DFT results

1. hcp Pb (P63/mmc), (0001) surface, 17.5 Å film: GGA-PBEsol surface energy per unit area 0.4 J/m^2 [expt.: Pb (fcc, Fm-3m): mean surface energy = 0.6 J/m²]
2. tetragonal AuI (P4_2/ncm, No. 138), freestanding sheet, 2-layer stack: PBE+D3(BJ) mean nearest-neighbour distance 2.665 Å, thickness t measured between outermost atomic centres 11.41 Å, average interlayer spacing 6.997 Å